tantalum (P4$_2$/mnm), He interstitial migration, in the fastest direction, nearly isotropic, under 1 bar of He, as if the solution stayed dilute and no compound formed; RPBE + harmonic transition-state theory on rescaled r2SCAN geometries and vibrations (remark: not checked against measurements); log₁₀ of the permeability Φ (atoms m⁻¹ s⁻¹) at 100 °C: -36.1; log₁₀ of the permeability Φ (atoms m⁻¹ s⁻¹) at 400 °C: -12.9; log₁₀ of the permeability Φ (atoms m⁻¹ s⁻¹) at 800 °C: -2.1
molybdenum mononitride (Pnma), P interstitial migration, P on the N site with that atom kicked out in the ground state, along the fastest diffusion direction, [001], PH$_3$ and H$_2$ at 1 bar each, assuming a dilute solution and no compound formation; RPBE + harmonic transition-state theory on rescaled r2SCAN geometries and vibrations (remark: not checked against measurements; the defect's cell may have distorted, which slightly raises its energy; the small cell strains the interstitial, raising its energy; the small cell strains the saddle, raising its energy; one saddle of the network is mostly a move of host atoms, with an assumed prefactor; a lower path may have been missed; reaching this path from the most stable site may cost more); log₁₀ of the permeability Φ (atoms m⁻¹ s⁻¹) at 100 °C: -79.0; log₁₀ of the permeability Φ (atoms m⁻¹ s⁻¹) at 400 °C: -33.6; log₁₀ of the permeability Φ (atoms m⁻¹ s⁻¹) at 800 °C: -12.5
zirconium disilicide (Cmcm), O interstitial migration, along the [100] axis of most rapid transport, exposed to H$_2$O and H$_2$ at 1 bar each, treated as a dilute solid solution with no compound precipitation; r2SCAN+rVV10 + harmonic transition-state theory on rescaled r2SCAN geometries and vibrations (remark: not checked against measurements; an unconverged hop may be higher); log₁₀ of the permeability Φ (atoms m⁻¹ s⁻¹) at 100 °C: -0.8; log₁₀ of the permeability Φ (atoms m⁻¹ s⁻¹) at 400 °C: 8.6; log₁₀ of the permeability Φ (atoms m⁻¹ s⁻¹) at 800 °C: 13.1